Calculations on a Bi(W) center (site 1 of 2) in ordered W0.8Mo0.2N in #187 (site fraction 1/16) with AM05 (remark: doubtful: it includes the strain energy of another functional's geometry) yield a substitution energy of 1.66 eV.